monoclinic Ga$_{2}$O$_{3}$, defect pair of a vacancy on the oxygen sublattice and a substitutional sulfur impurity at the oxygen site, on the O site with 3 Ga neighbours at a mean 1.91 Å and the O site with 3 Ga neighbours at a mean 1.87 Å, net spin 1 μB at charge +1 and 0 μB at charge 0, in a metastable form at charge +1
functional: DD-r2SCAN
remark: one charge is never the lowest (negative U); such values missed their lab check
relaxation energy in charge state +1, from the equilibrium geometry of charge state 0: 1.20 eV
Huang–Rhys factor in charge state +1, starting from the geometry of charge state 0: 43
accepting-mode phonon energy ħΩ for charge state +1, along the +1/0 configuration coordinate: 23 meV
relaxation energy in charge state 0, from the equilibrium geometry of charge state +1: 1.38 eV
Huang–Rhys factor in charge state 0, starting from the geometry of charge state +1: 41
accepting-mode phonon energy ħΩ for charge state 0, along the +1/0 configuration coordinate: 29 meV

4H-SiC (P63mc), interstitial C next to interstitial C, net spin 1 μB at charge +1 and 0 μB at charge 0
functional: HSE06
remark: such values missed their lab check
relaxation energy in charge state +1, from the equilibrium geometry of charge state 0: 0.45 eV
Huang–Rhys factor in charge state +1, starting from the geometry of charge state 0: 5.7
accepting-mode phonon energy ħΩ for charge state +1, along the +1/0 configuration coordinate: 72 meV
relaxation energy in charge state 0, from the equilibrium geometry of charge state +1: 0.51 eV
Huang–Rhys factor in charge state 0, starting from the geometry of charge state +1: 6.0
accepting-mode phonon energy ħΩ for charge state 0, along the +1/0 configuration coordinate: 80 meV

α-quartz SiO$_{2}$, defect pair of a substitutional zirconium impurity at the silicon site and a substitutional sulfur impurity at the oxygen site, net spin 0 μB at charge 0 and 1 μB at charge -1
functional: r2SCAN
remark: such values missed their lab check
relaxation energy in charge state 0, from the equilibrium geometry of charge state -1: 1.26 eV
Huang–Rhys factor in charge state 0, starting from the geometry of charge state -1: 55
accepting-mode phonon energy ħΩ for charge state 0, along the 0/-1 configuration coordinate: 18 meV
accepting-mode phonon energy ħΩ for charge state -1, along the 0/-1 configuration coordinate: 20 meV
free-to-bound emission linewidth at 0 K (hole capture in charge state -1): 0.56 eV

monoclinic HfO2 (P21/c), Zr on Hf's site next to Zr on Hf's site, net spin 0 μB at charge 0 and 1 μB at charge -1
functional: HISS
remark: from an extrapolated curve; such values missed their lab check
relaxation energy in charge state -1, from the equilibrium geometry of charge state 0: 0.79 eV
Huang–Rhys factor in charge state -1, starting from the geometry of charge state 0: 17

AlN, substitutional phosphorus impurity at the aluminum site, net spin 1 μB at charge -1 and 0 μB at charge -2
functional: HISS
remark: one charge is never the lowest (negative U); such values missed their lab check
relaxation energy in charge state -1, from the equilibrium geometry of charge state -2: 0.97 eV
Huang–Rhys factor in charge state -1, starting from the geometry of charge state -2: 16
accepting-mode phonon energy ħΩ for charge state -1, along the -1/-2 configuration coordinate: 55 meV
relaxation energy in charge state -2, from the equilibrium geometry of charge state -1: 1.04 eV
Huang–Rhys factor in charge state -2, starting from the geometry of charge state -1: 17
accepting-mode phonon energy ħΩ for charge state -2, along the -1/-2 configuration coordinate: 56 meV

GaN, defect pair of a substitutional lithium impurity at the gallium site and a substitutional boron impurity at the gallium site, net spin 1 μB at charge +1 and 0 μB at charge 0, in a metastable form at charge +1
functional: HISS
remark: the same atoms are lower as another defect; such values missed their lab check
relaxation energy in charge state +1, from the equilibrium geometry of charge state 0: 0.78 eV
Huang–Rhys factor in charge state +1, starting from the geometry of charge state 0: 18
accepting-mode phonon energy ħΩ for charge state +1, along the +1/0 configuration coordinate: 38 meV
relaxation energy in charge state 0, from the equilibrium geometry of charge state +1: 0.92 eV
Huang–Rhys factor in charge state 0, starting from the geometry of charge state +1: 19
accepting-mode phonon energy ħΩ for charge state 0, along the +1/0 configuration coordinate: 46 meV